According to RPBE, the point defect Si_Ni in MnP-type nickel monosilicide (remark: not checked against measurements) has a trace of the relaxation volume tensor of 5.8 Å³, a slope of the defect formation energy versus biaxial strain in the (001) plane (tensile positive) of -98 meV/% and a strain coefficient of the formation energy for uniaxial stress along [100], tension positive of 32 meV/%.